Calculated properties

crystal & space group & system & method & shear modulus G at small strain [GPa] \\
\hline
hafnium disilicide & No. 63 & C49 structure, axes c < a < b, in shear on (010) along [001], other stresses relaxed & r2SCAN meta-GGA & 112 \\